Simulation summary

PET-OMat-S (machine-learned potential) gives a neutral carbon vacancy defect (site 2 of 2) in Si5C3 (space group No. 121) (in the carbon-rich limit, using a cell of 40 atoms) a ΔE_f of 0.00 eV.
MACE-MPA-0 (machine-learned potential) gives a neutral vanadium-on-niobium antisite defect in niobium vanadium carbide (NbVC) (space group No. 12) (relative to the pure elements, supercell of 36 atoms) a ΔE_f of 0.05 eV.
optPBE-vdW predicts that a neutral boron interstitial in iridium palladium germanide (IrPdGe2) (space group No. 31) (relative to the pure elements, supercell of 32 atoms) (remark: doubtful: it includes the strain energy of another functional's geometry) has a ΔE_f of 2.28 eV.
rev-vdW-DF2 predicts that a neutral lanthanum vacancy defect (next to 3 S and 3 Te) in La8GeTe4S3 (space group No. 166) (relative to the pure elements, supercell of 32 atoms) (remark: doubtful: it includes the strain energy of another functional's geometry) has a ΔE_f of 2.38 eV.